{"formula": "AlGaP2", "sg": "P-4m2", "case": "3 + 3 superlattice", "xc": "revPBE", "remark": "doubtful", "mean electron mass [m_e]": 0.36}
{"formula": "3R-MoSSe", "sg": "R3m", "xc": "LDA", "remark": "doubtful: it includes the strain energy of another functional's geometry", "energy of formation [eV/atom]": -0.90}
{"formula": "hexagonal ordered TiMo0.5W0.5Se4", "sg": "P-6m2", "case": "1/1 superlattice", "xc": "r2SCAN+D3(BJ)", "volume [Å³/atom]": 21.2}
{"formula": "orthorhombic ZnGeAsP", "sg": "I212121", "case": "1/1 superlattice", "xc": "r2SCAN", "hole mass (harmonic mean over directions) [m_e]": 0.161}
{"formula": "InS", "case": "sheet, two layers, turned 180°, S over S", "xc": "revPBE", "ionization energy [eV]": 6.12}
{"formula": "WSTe", "case": "sheet, two layers, parallel, S over W", "xc": "PBE+D3(BJ)", "remark": "doubtful", "ionization energy [eV]": 3.21}
{"formula": "bismuth selenide (Bi2Se3)", "case": "2D form", "xc": "TPSS", "calculated smallest direct gap [eV]": 1.353}
{"formula": "anatase HfO2", "xc": "HSE03", "calculated band gap [eV]": 5.89, "measured": "HfO2 (phase not stated): band gap 5.9 eV"}